First-principles data

α-cristobalite SiO2(101) surface with 4.9 single silanol groups per nm², band of the antisymmetric deformation of CH3 bonded to C (4 modes per cell) at the reacting site after the step O-SiMe3* + AlMe2(OiPr) → O-AlMe(OiPr)* + SiMe4 (earlier: SiMe3(NMe2) binds at O-H and loses NMe2 as HNMe2), slab model with a cell area of 1.6 nm² by rev-vdW-DF2 (remark: not checked against measurements; the product may have lower forms) → out-of-plane IR intensity per cell 2.5 km/mol